With GGA-PBEsol, we obtain for Si diffusion along the Σ3 (110) twist grain boundary in bcc Mo (remark: the same calculation in r2SCAN missed its lab check) a migration energy of the substitutional silicon–molybdenum vacancy complex along [1-12] of 1.31 eV, a migration energy of the substitutional silicon–molybdenum vacancy complex along [1-1-1] of 1.31 eV, a Si interstitial(cy) migration barrier along [1-12] of 1.29 eV and a Si interstitial(cy) migration barrier along [1-1-1] of 1.73 eV.